Computed values

| Compound | Case | Theory | Remark | Result |
|---|---|---|---|---|
| Cl on the Sc sublattice at the Σ3 (112)[1-10] symmetric tilt GB of Cu3Au-structured Al3Sc | on a Sc site at a distance of 1.9 Å from the grain boundary plane, 1 solute atom per 1.64 nm² of boundary | r2SCAN meta-GGA | not checked against measurements; the solute relaxes over 1 Å off that site | segregation energy from a substitutional site in bulk Al3Sc (negative if bound) -0.17 eV |
| rock-salt magnesium oxide | iron substituting for magnesium, defect charge +1, spin moment 5 μB, phonon-electron scattering not included | HSE06 (partly with r2SCAN force constants) + T-matrix and Boltzmann transport | the same calculation in r2SCAN missed its lab check on dopants that give free carriers; the defect's scattering is probably a little low; leaves out scattering by the defect's spin or reorientation | threshold defect concentration (lowering the lattice thermal conductivity at 300 K by 10%) 6e+19 cm⁻³ |
| the reaction IrF* → Ir* + F* on Ir(211) precovered with 5.5 F per nm² | 1.09 nm² cell | harmonic transition-state theory on RPBE//rev-vdW-DF2 | the barrier may be too high, as the path starts above the reactants' lowest state; may be too fast, as any rise to the separated fragments isn't counted | log10 of the forward rate constant in s⁻¹ (200 °C) -10.4; log10 of the forward rate constant in s⁻¹ (300 °C) -6.5; log10 of the forward rate constant in s⁻¹ (400 °C) -3.8 |
| bixbyite scandia | defect pair of a hydrogen interstitial and a hydrogen interstitial, lowest-energy configuration for each charge state | r2SCAN meta-GGA | the pair may not be bound; not checked against measurements | relaxation volume (charge +2, Fermi level at the valence band top) 5.8 Å³; relaxation volume (charge +2, Fermi level at the conduction band bottom) 8.4 Å³; slope of the formation energy with tensile biaxial strain in the (001) plane (charge +2, Fermi level at the valence band top, minimum over orientations) -110 meV/%; slope of the formation energy with tensile biaxial strain in the (001) plane (charge +2, Fermi level at the valence band top, maximum over orientations) -52 meV/%; slope of the formation energy with tensile strain under uniaxial stress along [110] (charge +2, Fermi level at the valence band top, minimum over orientations) -60 meV/%; slope of the formation energy with tensile strain under uniaxial stress along [110] (charge +2, Fermi level at the valence band top, maximum over orientations) -18 meV/% |